Simulation summary

At the DFT (PBE) level, NaLaTi$_2$O$_6$ (P4/mmm, #123) (remark: doubtful) shows a hole mass (harmonic mean over directions) of 1.266 m_e.
At the PBE+D3(BJ) level, Sn2SSe3 (P3m1) (-2.25% biaxial strain in the (0001) plane, other dimensions held) (remark: doubtful) shows a hole mass (harmonic mean over directions) of 0.486 m_e.